r2SCAN+rVV10//rev-vdW-DF2 predicts that the reaction Co(tmeda)Cl2(g) + 3 SiH2I2(g) → CoSi2(s) + tmeda(g) + SiCl2(g) + 3 H2(g) + 3 I2(g) (tmeda: tetramethylethylenediamine) (remark: this method missed its lab check, putting depositions too far uphill) has a ΔE_rxn (electronic) of 4.44 eV, a reaction free energy at 200 °C with each gas at 1 bar of 2.04 eV, a reaction free energy at 300 °C with each gas at 1 bar of 1.60 eV and a reaction free energy at 400 °C with each gas at 1 bar of 1.16 eV.